Calculated properties

With r2SCAN+rVV10, we obtain for ErTeI (Pmmn) a field gradient Vzz (Te) of 4.41 ×10²¹ V/m², a field gradient's asymmetry (Te) of 0.02, a field gradient Vzz (I) of -15.8 ×10²¹ V/m², a field gradient's asymmetry (I) of 0.23, a quadrupole coupling size (I) of 262 MHz and a highest NQR line (I) of 77.9 MHz.